DFT results

At the DD-PBE0 on HSE06 geometries level, a vacancy–Zr defect pair (V_N–Zr_Al) in 2H-aluminum nitride (charge +1, spin 1/2, about Cs symmetry, nucleus: Al with 3 N at 1.86 to 1.90 Å, 3.04 Å from the atom with the most spin, mean of 2 alike) (remark: the isotropic part lacks core polarization) shows an isotropic hyperfine parameter a for ²⁷Al of 11.6 MHz and a ²⁷Al anisotropic hyperfine constant b (A∥ = a + 2b) of 3.85 MHz.
According to r²SCAN on HSE06 geometries, a Zn–Si defect pair (Zn_Al–Si_Al) in alpha-alumina (charge +1, spin 1/2, about C1 symmetry, nucleus: Al with 6 O at 1.85 to 1.97 Å, 1.86 Å from the atom with the most spin) (remark: the isotropic part lacks core polarization) has an isotropic hyperfine parameter a for ²⁷Al of -9.80 MHz and a ²⁷Al anisotropic hyperfine constant b (A∥ = a + 2b) of -0.40 MHz.